Calculated properties

compound	space group	functional	result
V2IrSi2	No. 127	r2SCAN	optical dielectric constant (real part, 633 nm) 10; dielectric loss factor ε″ at 633 nm wavelength 25
SrCa2MnBr8	P2/m	r2SCAN+U+rVV10	energy above the ground-state hull 39 meV/atom; density 3.76 g/cm^3
FeNi2Pt6	No. 69	r2SCAN	Fe-site Vzz -1.79 ×10²¹ V/m²; η of the EFG at Fe 0.05; Ni-site Vzz 3.35 ×10²¹ V/m²; η of the EFG at Ni 0.07; size of the Ni NMR quadrupolar coupling CQ 13.1 MHz; highest zero-field quadrupole resonance frequency of the Ni nuclei 6.56 MHz
Na3BaEu2BiSb2	No. 38	r2SCAN+rVV10	conduction-band effective mass 0.29 m0